BH2Cl* → BH2* + Cl* on Ir(111) was studied in optB88-vdW//rev-vdW-DF2 (remark: not checked against measurements), where its energy change of the surface reaction, each species adsorbed on its own equals -0.07 eV.

Within rev-vdW-DF2, Sn on Si's site in free-standing monolayer WSi2N4 is found to have a q at E_F = E_VBM + E_g/2 of -1 e.

Within rev-vdW-DF2//r2SCAN+rVV10, a full inhibitor layer of butanoic acid (bound by nPrCOOH → C4H7O2* + ½ H2) on clean Ru(0001) (1.57 nm² surface unit cell, packing density 6.3 molecules/nm²) (remark: r2SCAN+rVV10 missed its lab check on layers' densities and losses) is found to have a mean reaction energy per molecule of -1.45 eV and a ΔE for re-adding the most weakly bound molecule to the layer of -1.21 eV.

β-phase Si3N4(0001) with 6.0 NH2 and 6.0 NH per square nanometre and C2H2 adsorbed on it (undissociated, 0.67 molecules/nm²) was studied in rev-vdW-DF2//r2SCAN+rVV10 (remark: not checked against measurements), where its E_ads (negative for stable adsorption) equals -0.24 eV.